Q: What does PBEsol ΔSCF on r2SCAN+rVV10 geometries give for a C atom (in a molecule with no bond to the surface; bonded to 3 C and Ru; one of 3 alike) of intact adsorbed (2,4-dimethylpentadienyl)(ethylcyclopentadienyl)ruthenium on NH<sub>2</sub>/NH-terminated β-Si<sub>3</sub>N<sub>4</sub>(0001) with 6.0 NH<sub>2</sub> nm⁻² and 6.0 NH nm⁻² (surface coverage 0.67 nm⁻²) (remark: its lab check passed, but had no case like this)?
A: The BE(C 1s) relative to E<sub>vac</sub> of the surface prior to adsorption (single-line experimental calibration) is 289.76 eV.

Q: What does r2SCAN ΔSCF on r2SCAN+rVV10 geometries give for a C atom (in CF; bonded to F, and to 2 Si and 2 Ti of the surface) of reacted CF2 (split into CF (on Si and Ti) and F (on Ti)) on clean C54 TiSi<sub>2</sub>(001) surface (surface coverage 0.64 nm⁻²) (remark: its lab check passed, but had no case like this; the thin slab distorts; the surface is metastable, as it has a lower form; other products may be lower)?
A: The binding energy of the C 1s photoemission line (zero at the Fermi level, calibrated using one measured line) is 284.72 eV.